First-principles data

- Pb4CI4 (I4/mmm, #139): DFT (LDA) enthalpy of formation -0.18 eV per atom
- Sc2Ga2SiO8 (C2/m, #12): DFT-PBE enthalpy of formation -2.64 eV per atom
- Cu2PtNiAl4 (P4/mmm, #123): MACE-MPA-0 (machine-learned potential) enthalpy of formation -0.50 eV per atom
- In5Al2P5Sb2 (R3m, #160): PET-OMat-S (machine-learned potential) enthalpy of formation -0.22 eV per atom